Simulation summary

When tetragonal CeCo2P2 (cerium cobalt phosphide) (space group No. 139) is calculated with PBEsol (remark: doubtful), the volume is 14 Å³ per atom.